monoclinic K3Pb2USe6 (C2/m, #12) / r2SCAN+rVV10 / V/N 30.4 Å^3/atom